{"formula": "amorphous SiO2 with a methylated surface, used as a model of SiOCH, having 2.8 Si-CH3 and 1.4 OH per square nanometer", "case": "reaction O-[C4H12NSi]* + Hf(NMe2)4 → O-Hf(NMe2)3* + [C4H12NSi]NMe2 (Hf(NMe2)4 = tetrakis(dimethylamido)hafnium) at a full inhibitor layer of bis(dimethylamino)dimethylsilane (bound by SiMe2(NMe2)2 + H* → SiC4H12N* + C2H7N; 0.7 per nm²), 1.45 nm² supercell", "xc": "rev-vdW-DF2//r²SCAN+rVV10", "remark": "not checked against measurements; one patch of a glass that a learned potential made; the slab may have a lower form", "ETS − E(separated reactants) [eV]": 1.40, "reaction barrier from the adsorbed state [eV]": 2.12, "ΔE, separated reactants → adsorbed products [eV]": -0.54, "reaction energy including product desorption, relative to the separated reactants [eV]": -0.46}